Simulation summary

Crystal  System  Method  Remark  Result
F-passivated 2×1 Si(100) surface with each dimer atom capped by a single F  one impact of a neutral 35 eV Ar atom, incident along the normal, aimed at a point 0.1 Å from the highest Si atom, on a line that passes 0.59 Å from F 1.5 Å above the top and 0.10 Å from Si at the top, slab at 0 K, depths below the host's highest atom, negative above it  r²SCAN molecular dynamics  one trajectory, not a mean  depth of the impinging particle after 33.1 fs of simulation time -1.64 Å; depth of the impinging particle after 45.2 fs of simulation time -1.13 Å; depth of the impinging particle after 70.8 fs of simulation time -0.71 Å; depth of the impinging particle after 111.2 fs of simulation time -0.77 Å; depth of the impinging particle after 186.1 fs of simulation time -1.93 Å; depth of the impinging particle after 216.1 fs of simulation time -2.53 Å
bare W(110)  one impact of a neutral 25 eV F atom, incident along the normal, aimed at a point 0.1 Å from the highest W atom, on a line that passes 0.10 Å from W at the top and 1.48 Å from W 2.1 Å below the top, slab at 0 K, depths below the host's highest atom, negative above it  r²SCAN molecular dynamics  the pseudopotentials make the closest collision's repulsion too high; one trajectory, not a mean  depth of the impinging particle after 23.2 fs of simulation time -2.38 Å
pristine platinum (111) surface  one impact of a neutral 6.8 eV Xe atom, incident at 30° from the normal, on a line that passes 0.83 Å from Pt at the top and 1.94 Å from Pt at the top, slab at 0 K, depths below the host's highest atom, negative above it  r²SCAN molecular dynamics  one trajectory, not a mean  depth of the impinging particle after 1.3 fs of simulation time -4.28 Å; depth of the impinging particle after 24 fs of simulation time -3.65 Å; depth of the impinging particle after 44.4 fs of simulation time -3.08 Å; depth of the impinging particle after 65.1 fs of simulation time -2.52 Å; depth of the impinging particle after 87.2 fs of simulation time -1.99 Å; depth of the impinging particle after 103.4 fs of simulation time -1.76 Å
clean (-111) surface of monoclinic HfO2  one impact of a neutral 25 eV Ar atom, incident along the normal, aimed at a point 0.1 Å from the highest Hf atom, on a line that passes 1.69 Å from O at the top and 0.10 Å from Hf 0.9 Å below the top, slab at 0 K, depths below the host's highest atom, negative above it  r²SCAN molecular dynamics  one trajectory, not a mean  depth of the impinging particle after 39.4 fs of simulation time -0.95 Å; depth of the impinging particle after 48.5 fs of simulation time -1.59 Å; depth of the impinging particle after 57.3 fs of simulation time -2.22 Å; depth of the impinging particle after 66.1 fs of simulation time -2.86 Å